DFT results

When HfFeF6 (No. 166) is calculated with DFT (r2SCAN), the magnetic moment is 0.50 Bohr magnetons per atom.

We ran hybrid DFT (HSE06) on TiGeN2O (No. 9) (remark: without LO-TO splitting) and found that its ω_max(Γ) is 915 1/cm.

We ran MACE-MPA-0 (machine-learned potential) on Sr6S5Se (C2/m) (+2.25% biaxial strain in the (001) plane) and found that its E(ε) − E(0) is 7.663 meV atom⁻¹ and its mean biaxial stress (tension positive) is 1.872 GPa.

We ran PBEsol+DMFT on V10NbTa (No. 12) and found that its maximum PM-phase persistent d-shell moment is 0.375 μ_B, its largest instantaneous d-electron local moment is 1.933 μ_B and its quasiparticle mass renormalization is 1.345.

When Mn2GeSiAs4 (No. 82) is calculated with hybrid DFT (HSE06) (remark: not the ground state), the magnetic moment is 1.25 Bohr magnetons per atom.

We ran vdW-DF-cx on Al4TaSc (No. 216) and found that its minimum optical phonon frequency ω_min at the Γ point (imaginary modes negative) is 131.1 1/cm.

When Mg2SO (Cmmm) is calculated with hybrid DFT (HSE06), the calculated lowest direct bandgap is 3.334 eV.

We ran r2SCANh+SOC on Mg2Zn4Se3S2Te (P1) and found that its mixing enthalpy with respect to P3 Mg2Zn4S5Te and P3 Mg2Zn4Se5Te is 6.264 meV atom⁻¹.

When PdTa (No. 129) (uniaxial [100] strain of +0.8%) is calculated with MS-B86bl, the mean atomic volume is 16.3 Å^3/atom.

When Mg3ZnO4 (C2/m) (-1.6% biaxial strain in the (010) plane) is calculated with hybrid DFT (HSE06), the calculated lowest direct bandgap is 5.760 eV.

When Pb3ZnMg2Se3Te3 (No. 157) is calculated with hybrid DFT (HSE06), the ΔHf is -0.73 eV/atom.

We ran HSEsol on SnVO4 (No. 109) and found that its magnetic moment is 0.17 Bohr magnetons per atom.

We ran SevenNet-0 (machine-learned potential) on AlGa3AsSb3 (No. 25) (-2.4% isotropic strain within the (100) plane) and found that its mean atomic volume is 27.6 Å^3/atom.

When Be3ZnSe4 (P-43m) is calculated with DFT-PBEsol, the calculated E_gap is 2.55 eV.

When InAu2Pt (No. 119) is calculated with SevenNet-0 (machine-learned potential), the minimum optical phonon frequency ω_min at the Γ point (imaginary modes negative) is 50.29 1/cm.

We ran r2SCAN+D3(BJ) on SiH3I (Pmn21) (on the lattice of SiH3Br) and found that its minimum optical phonon frequency ω_min at the Γ point (imaginary modes negative) is 40.34 1/cm.

When Rh2Y2Mg (No. 71) is calculated with N12-SX, the N(E) within ~0.2 eV of EF is 0.394 states/eV per atom.

When TiSnS4 (P-3m1) (+0.75% biaxial strain in the (0001) plane) is calculated with r2SCAN+D3(BJ), the mean atomic volume is 21.3 Å^3/atom.

We ran DFT (r2SCAN) on Pt2Cu3 (R-3m) and found that its ΔHf is -0.14 eV/atom.

We ran DFT (r2SCAN) on SnGe5Si2 (No. 35) (+1.5% isotropic strain within the (001) plane) and found that its distance from germanium to the furthest atom in its first coordination sphere is 2.595 Å and its out-of-plane strain ε⊥ for the (001) orientation is -1.107 %.

We ran DD-RSH-CAM on AuKF4 (No. 140) and found that its calculated lowest direct bandgap is 9.173 eV.

We ran DFT (r2SCAN) on TaFeSr2O6 (No. 225) (remark: not the ground state) and found that its ΔHf is -2.93 eV/atom.

We ran GW (G₀W₀@PBE) on Sn2HfS5Se (No. 8) (uniaxial [001] strain of -4.5%) and found that its calculated E_gap is 1.41 eV.

When Sn4HfS10 (No. 12) is calculated with rVV10, the ΔHf is -0.71 eV/atom.

We ran DFT-PBEsol on Al3NiMn2 (No. 123) and found that its minimum optical phonon frequency ω_min at the Γ point (imaginary modes negative) is 147.3 1/cm.

When VNb4N5 (No. 38) is calculated with DFT (r2SCAN), the ΔHf is -1.30 eV/atom.

When Hg5Se2Te3 (No. 160) is calculated with MS1, the calculated E_gap is 0.00 eV.

We ran DFT-PBEsol on Al7Ag (No. 10) and found that its mean atomic volume is 16.2 Å^3/atom.

When V4TiZr (No. 216) is calculated with PET-OMat-S (machine-learned potential), the ΔHf is 0.06 eV/atom.

We ran DD-RSH-CAM on BeCu2SnSe2S2 (C2) and found that its calculated E_gap is 1.88 eV.

When Ga3NiSc3Si2 (No. 189) is calculated with DFT-PBEsol, the ΔHf is -0.74 eV/atom.

When HfAlNaO4 (No. 82) is calculated with DFT-PBEsol, the elastic stiffness coefficient c33 is 55.89 GPa, the elastic stiffness coefficient c44 is 21.43 GPa, the Hill-averaged Poisson ratio is 0.273, the speed of sound (longitudinal, polycrystalline) is 3.973 km/s, the polycrystalline transverse sound velocity is 2.220 km/s and the Debye temperature from elastic wave velocities is 290.6 K.